crystal, case, functional, remark, ΔG(lower → upper point) at T = 25 °C using the barrier-determining pair from ωB97M-V [kJ mol⁻¹]
"Si–O scission (cluster: Si(OSiH3)2(CH3)-OSiH3, model for: low-k SiCOH, etchant: aq. HF with H3O⁺)", "with 3 extra water molecules treated explicitly, 1 mol L⁻¹ preassembled etchant, via an associative pathway", B3LYP-D4/C-PCM, this method missed its lab check, 93.0
aqueous cleavage of the Si-O bond of Si(C6H5)(OH)2-OSiH3 (a cluster model of a low-k film or a silane's monolayer) by HF, "plus 3 explicit H2O, etchant conc. 1 M, proceeding associatively", B3LYP-D4/C-PCM, this method missed its lab check, 59.2
"aq. Br2 oxidation of Cd(OH)(H2O)2-SH (Cd-S bond, CdS cluster model)", "3 additional explicit water molecules, 1 M etchant, stepwise oxidation", B3LYP-D4/C-PCM, "this method missed its lab check; the metal has fewer neighbors than in many solids, so may react far more easily than its film; the metal may hold too few waters; ωB97M-V's barriers on metals are below measured ones", 51.0
Si-O bond-breaking step in the wet etch of Si(CH3)(OH)2-OSi(OH)3 (cluster model of an organosilicate low-k dielectric) by aqueous OH⁻ with N(CH3)4⁺, "with 3 extra water molecules treated explicitly, 1 mol L⁻¹ preassembled etchant, via an associative pathway", B3LYP-D4/C-PCM, this method missed its lab check, 86.2